DFT results

CHGNet 0.3.0 (machine-learned potential) run on CoFeRu4Sc6 (P4/mmm), +1% uniaxial strain along [100] finished: energy relative to the unstrained cell = 0.266 meV/atom, uniaxial stress, positive in tension = 0.535 GPa
MEAM (force field) run on CoMn3Ni4 (P4/mmm), -3% biaxial strain in the (001) plane finished: energy relative to the unstrained cell = 14.28 meV/atom, mean in-plane stress, positive in tension = -6.977 GPa
r2SCAN run on CrFeH (Pmma), +1.5% biaxial strain in the (100) plane, other dimensions held (remark: doubtful) finished: energy relative to the unstrained cell = 7.270 meV/atom
PET-OMat-S (machine-learned potential) run on AgZnBi (C2/m), +2.4% biaxial strain in the (010) plane, other dimensions held finished: energy relative to the unstrained cell = 8.040 meV/atom, mean in-plane stress, positive in tension = 2.062 GPa
WC run on Ge2HfO8Ti (I-4), +1.6% biaxial strain in the (001) plane, other dimensions held finished: energy relative to the unstrained cell = 9.262 meV/atom, mean in-plane stress, positive in tension = 9.209 GPa
rev-vdW-DF2 run on ClISn (Pnma), +1% uniaxial strain along [010], other dimensions held finished: energy relative to the unstrained cell = 0.249 meV/atom, uniaxial stress, positive in tension = 0.375 GPa
MEAM (force field) run on A15 Mo3Pt (Pm-3n), -1% biaxial strain in the (001) plane finished: energy relative to the unstrained cell = 5.607 meV/atom, mean in-plane stress, positive in tension = -6.290 GPa
PBEsol run on B8 AlAs, -2% biaxial strain in the (0001) plane (remark: doubtful) finished: energy relative to the unstrained cell = 6.574 meV/atom
r2SCAN run on BrI2Pt (C2/c), +2% biaxial strain in the (001) plane finished: energy relative to the unstrained cell = 1.609 meV/atom, mean in-plane stress, positive in tension = 0.392 GPa
MACE-MPA-0+D3(BJ) (machine-learned potential) run on O6Se2Zr (P-3m1), +1.5% biaxial strain in the (0001) plane finished: energy relative to the unstrained cell = 3.814 meV/atom, mean in-plane stress, positive in tension = 2.513 GPa
EAM (force field) run on Ag2NiPd9 (P4/mmm), -3% biaxial strain in the (001) plane, other dimensions held finished: energy relative to the unstrained cell = 34.18 meV/atom, mean in-plane stress, positive in tension = -13.32 GPa
PBEsol run on AlIn4P2Sb3 (C2), +5.4% shear strain between [001] and [010] finished: energy relative to the unstrained cell = 9.241 meV/atom, shear stress = 1.880 GPa
r2SCAN run on Pb4Sn3S7 (Imm2), -3% uniaxial strain along [100] finished: energy relative to the unstrained cell = 4.564 meV/atom, uniaxial stress, positive in tension = -1.872 GPa
PBEsol run on Hf4N4Zr (I4/m), -1.5% biaxial strain in the (001) plane finished: energy relative to the unstrained cell = 8.155 meV/atom, mean in-plane stress, positive in tension = -6.826 GPa
SevenNet-0 (machine-learned potential) run on AgGd2Zn (P4/mmm), +2% biaxial strain in the (001) plane finished: energy relative to the unstrained cell = 3.477 meV/atom, mean in-plane stress, positive in tension = 1.156 GPa
SevenNet-l3i5 (machine-learned potential) run on K2TaCl6 (Fm-3m), +0.5% biaxial strain in the (110) plane finished: energy relative to the unstrained cell = 0.083 meV/atom, mean in-plane stress, positive in tension = 0.091 GPa